Compound	Theory	Energy change on exchange with a surface atom [eV]
one adsorbed Au atom on an Al(110) substrate	r2SCAN+rVV10	-0.038